Computed values

| Compound | Symmetry | Case | Functional | Result |
|---|---|---|---|---|
| reaction of TaH(CH3)2Cl2 with H2 to form TaH2(CH3)Cl2 and CH4 in the gas phase | - | - | ωB97X-D3(BJ) | Ta–H internuclear separation for the new bond in the first-listed product 1.75 angstrom; Mayer bond order of the first product's new tantalum–hydrogen bond 0.99; Hirshfeld atomic charge of tantalum in product 1 0.59 e; H–C internuclear separation for the new bond in the second-listed product 1.10 angstrom; H–C Mayer bond order in the second product (new bond) 1.00 |
| Mo (molybdenum) | Im-3m | Ta_Mo-H_i pair, supercell, N_sites = 108 | r²SCAN | Ta–H distance in the lowest-energy configuration found 2.85 angstrom |